## La2Mn2O3Te2 [Immm]
DFT-r2SCAN results
net magnetization: 0.0 μB per atom

## ordered Hf0.75Zr0.25 [P-6m2]
DFT-r2SCAN results
density of states within about 0.2 eV of the Fermi energy: 0.705 states/eV per atom
mean Fermi velocity ⟨v_F⟩: 3.908 10⁵ m/s
polarization-averaged intraband plasma energy: 3.978 eV
bare in-plane plasma frequency ω_p,ab: 4.116 eV
Drude ħω_p (c-axis component): 3.685 eV
⟨ρλ⟩ (orientational average): 15.44 10⁻¹⁶ Ω m²